Calculated properties

With r2SCAN, we obtain for the Zn_Mo substitutional defect at the (112) symmetric [1$\bar{1}$0]-tilt grain boundary in C11b MoSi$_2$ (area per solute atom of 0.82 nm²) (remark: not checked against measurements) an E$_{seg}$ at the most stable segregation site, relative to a substitutional site in bulk MoSi$_2$ (negative if bound) of -1.08 eV.